LAK + Boltzmann transport with a constant mean free path gives half-Heusler MgNiBi in F-43m, #216 (relaxed using the r2SCAN functional) (remark: the same calculation in r2SCAN missed its lab check) an apparent carrier density from the size of the mean Hall coefficient at 295 K of 2.87 ×10²² cm⁻³ and a Hall mobility at 295 K per nm of mean free path of 1.94 cm²/(V s).
LAK + Boltzmann transport with a constant mean free path gives Ni13In9 in C2/m (r2SCAN structure, axes b < c < a) (remark: the same calculation in r2SCAN missed its lab check) an apparent carrier density from the size of the mean Hall coefficient at 295 K of 7.56 ×10²² cm⁻³ and a Hall mobility at 295 K per nm of mean free path of 0.460 cm²/(V s).
LAK + Boltzmann transport with a constant mean free path gives tetragonal palladium oxide in P42/mmc, #131 (relaxed using the r2SCAN functional) (remark: the same calculation in r2SCAN missed its lab check; it has a gap, or nearly one, in some functional, so may be no metal; the mean Hall coefficient's sign depends on the scattering that is assumed) an apparent carrier density from the size of the mean Hall coefficient at 295 K of 1.64 ×10²² cm⁻³ and a Hall mobility at 295 K per nm of mean free path of 0.409 cm²/(V s).
LAK + Boltzmann transport with a constant mean free path gives orthorhombic SrNbO3 (r2SCAN-relaxed structure, a < c < b) (remark: the same calculation in r2SCAN missed its lab check) an apparent carrier density from the size of the mean Hall coefficient at 295 K of 2.03 ×10²² cm⁻³ and a Hall mobility at 295 K per nm of mean free path of 2.08 cm²/(V s).
r2SCAN + Boltzmann transport with a constant mean free path gives tantalum ruthenium telluride (TaRuTe4) in Pmn21, #31 (crystal structure from r²SCAN, cell edges a, b, c in order of increasing length) (remark: this method missed its lab check; without dispersion, so weakly bound layers or chains may lie too far apart; so anisotropic that a polycrystal's value can lie far from the mean) an apparent carrier density from the size of the mean Hall coefficient at 295 K of 0.342 ×10²² cm⁻³ and a Hall mobility at 295 K per nm of mean free path of 3.66 cm²/(V s).
HSE06 + Boltzmann transport with a constant mean free path predicts that zirconium palladium phosphide (Zr5Pd9P7) in Amm2, #38 (r2SCAN-relaxed structure, a < c < b) (remark: the same calculation in r2SCAN missed its lab check) has an apparent carrier density from the size of the mean Hall coefficient at 295 K of 0.801 ×10²² cm⁻³ and a Hall mobility at 295 K per nm of mean free path of 1.47 cm²/(V s).
PBEsol + Boltzmann transport with a constant mean free path gives TlMo3Te3 in P63/m (r2SCAN structure) (remark: the same calculation in r2SCAN missed its lab check; without dispersion, so weakly bound layers or chains may lie too far apart; its Fermi surface is small, so slight doping could change this greatly; so anisotropic that a polycrystal's value can lie far from the mean; numerically unsure, as it hardly conducts in one direction) an apparent carrier density from the size of the mean Hall coefficient at 295 K of 0.0233 ×10²² cm⁻³.
LAK + Boltzmann transport with a constant mean free path predicts that Ca3Cu2Al7 in R-3m (r2SCAN structure) (remark: the same calculation in r2SCAN missed its lab check) has an apparent carrier density from the size of the mean Hall coefficient at 295 K of 4.13 ×10²² cm⁻³ and a Hall mobility at 295 K per nm of mean free path of 0.939 cm²/(V s).
PBEsol + Boltzmann transport with a constant mean free path gives intermetallic Li13Sn5 in P-3m1, #164 (relaxed using the r2SCAN functional) (remark: the same calculation in r2SCAN missed its lab check; so anisotropic that a polycrystal's value can lie far from the mean) an apparent carrier density from the size of the mean Hall coefficient at 295 K of 1.54 ×10²² cm⁻³ and a Hall mobility at 295 K per nm of mean free path of 1.59 cm²/(V s).
HSE06 + Boltzmann transport with a constant mean free path predicts that intermetallic NaSn5 in P-421m, #113 (relaxed using the r2SCAN functional) (remark: the same calculation in r2SCAN missed its lab check; so anisotropic that a polycrystal's value can lie far from the mean) has an apparent carrier density from the size of the mean Hall coefficient at 295 K of 0.281 ×10²² cm⁻³ and a Hall mobility at 295 K per nm of mean free path of 7.24 cm²/(V s).
r2SCAN + Boltzmann transport with a constant mean free path predicts that barium magnesium silicide (BaMg4Si3) in P4/mmm, #123 (relaxed using the r2SCAN functional) (remark: this method missed its lab check) has an apparent carrier density from the size of the mean Hall coefficient at 295 K of 0.0979 ×10²² cm⁻³ and a Hall mobility at 295 K per nm of mean free path of 5.56 cm²/(V s).
r2SCAN + Boltzmann transport with a constant mean free path predicts that YNiB4 in I4/mmm (r2SCAN structure) (remark: this method missed its lab check) has an apparent carrier density from the size of the mean Hall coefficient at 295 K of 1.45 ×10²² cm⁻³ and a Hall mobility at 295 K per nm of mean free path of 1.92 cm²/(V s).
HSE06 + Boltzmann transport with a constant mean free path predicts that Y5Pt3 in P63/mcm (r2SCAN structure) (remark: the same calculation in r2SCAN missed its lab check; the mean Hall coefficient's sign depends on the scattering that is assumed; so anisotropic that a polycrystal's value can lie far from the mean) has an apparent carrier density from the size of the mean Hall coefficient at 295 K of 3.74 ×10²² cm⁻³ and a Hall mobility at 295 K per nm of mean free path of 0.834 cm²/(V s).
LAK + Boltzmann transport with a constant mean free path gives L21 Cu2HfAl (relaxed using the r2SCAN functional) (remark: the same calculation in r2SCAN missed its lab check) an apparent carrier density from the size of the mean Hall coefficient at 295 K of 2.87 ×10²² cm⁻³ and a Hall mobility at 295 K per nm of mean free path of 1.82 cm²/(V s).
PBEsol + Boltzmann transport with a constant mean free path predicts that A15 V3As (relaxed using the r2SCAN functional) (remark: the same calculation in r2SCAN missed its lab check) has an apparent carrier density from the size of the mean Hall coefficient at 295 K of 1.36 ×10²² cm⁻³ and a Hall mobility at 295 K per nm of mean free path of 1.97 cm²/(V s).
r2SCAN + Boltzmann transport with a constant mean free path gives Y5Si3C in P63/mcm, #193 (relaxed using the r2SCAN functional) (remark: this method missed its lab check; the bands' parts of the mean Hall coefficient nearly cancel, so unequal scattering could change even its sign; so anisotropic that a polycrystal's value can lie far from the mean) an apparent carrier density from the size of the mean Hall coefficient at 295 K of 1.67 ×10²² cm⁻³ and a Hall mobility at 295 K per nm of mean free path of 1.23 cm²/(V s).
r2SCAN + Boltzmann transport with a constant mean free path predicts that intermetallic WAl12 in Im-3, #204 (relaxed using the r2SCAN functional) (remark: this method missed its lab check) has an apparent carrier density from the size of the mean Hall coefficient at 295 K of 1.05 ×10²² cm⁻³ and a Hall mobility at 295 K per nm of mean free path of 2.62 cm²/(V s).
r2SCAN with spin–orbit coupling + Boltzmann transport with a constant mean free path predicts that ScPtZn in Cmcm (r2SCAN structure, axes a < c < b) (remark: the same calculation in r2SCAN missed its lab check) has an apparent carrier density from the size of the mean Hall coefficient at 295 K of 6.58 ×10²² cm⁻³ and a Hall mobility at 295 K per nm of mean free path of 0.647 cm²/(V s).
LAK + Boltzmann transport with a constant mean free path gives intermetallic LaRh3 in R-3m, #166 (relaxed using the r2SCAN functional) (remark: the same calculation in r2SCAN missed its lab check) an apparent carrier density from the size of the mean Hall coefficient at 295 K of 11.8 ×10²² cm⁻³ and a Hall mobility at 295 K per nm of mean free path of 0.447 cm²/(V s).
LAK + Boltzmann transport with a constant mean free path predicts that intermetallic SrCd2Ga2 in I4/mmm, #139 (relaxed using the r2SCAN functional) (remark: the same calculation in r2SCAN missed its lab check) has an apparent carrier density from the size of the mean Hall coefficient at 295 K of 3.38 ×10²² cm⁻³ and a Hall mobility at 295 K per nm of mean free path of 1.24 cm²/(V s).
LAK + Boltzmann transport with a constant mean free path predicts that beta-tungsten monoboride in Cmcm, #63 (crystal structure from r2SCAN, cell edges c, a, b in order of increasing length) (remark: the same calculation in r2SCAN missed its lab check) has an apparent carrier density from the size of the mean Hall coefficient at 295 K of 8.84 ×10²² cm⁻³ and a Hall mobility at 295 K per nm of mean free path of 0.978 cm²/(V s).
HSE06 + Boltzmann transport with a constant mean free path gives intermetallic Hf5Ir3 in P63/mcm, #193 (relaxed using the r2SCAN functional) (remark: the same calculation in r2SCAN missed its lab check; so anisotropic that a polycrystal's value can lie far from the mean) an apparent carrier density from the size of the mean Hall coefficient at 295 K of 0.861 ×10²² cm⁻³ and a Hall mobility at 295 K per nm of mean free path of 3.18 cm²/(V s).
r2SCAN + Boltzmann transport with a constant mean free path predicts that B2 CaCd (relaxed using the r2SCAN functional) (remark: this method missed its lab check; the bands' parts of the mean Hall coefficient nearly cancel, so unequal scattering could change even its sign) has an apparent carrier density from the size of the mean Hall coefficient at 295 K of 13.3 ×10²² cm⁻³ and a Hall mobility at 295 K per nm of mean free path of 0.444 cm²/(V s).
r2SCAN + Boltzmann transport with a constant mean free path predicts that beta-LiPb (relaxed using the r2SCAN functional) (remark: this method missed its lab check; the lattice has imaginary phonons at 295 K in one or more functionals; the bands' parts of the mean Hall coefficient nearly cancel, so unequal scattering could change even its sign) has an apparent carrier density from the size of the mean Hall coefficient at 295 K of 99.1 ×10²² cm⁻³ and a Hall mobility at 295 K per nm of mean free path of 0.0754 cm²/(V s).